| Crystal | Case | Functional | Remark | Result |
|---|---|---|---|---|
| hydrogen interstitial close to the amorphous SiO₂/amorphous InGaZnO₄ interface | distance to interface 2 = 0.6 Å, in a-SiO₂, CN(O) = 1 at q = +1, CN(Si) = 1 at q = -1 | TASK | one site in one model; its depth differs with its charge; the same calculation in HSE06 missed its lab check | ε(+1/-1) − E_VBM, a-InGaZnO₄ 2.46 eV |
| an O vacancy with 2 N in place of 2 O beside it near the interface of amorphous Al2O3 on amorphous InGaZnO4 | 5.1 Å into the amorphous Al2O3 from interface 1 | TASK | one site in one model; a metastable level in HSE06; the glass itself may hold the carrier; the defect moves or rebonds away from this site; includes a wider rearrangement of the stack; the same calculation in HSE06 missed its lab check | ε(+2/+1) − E_VBM, a-InGaZnO₄ 0.90 eV |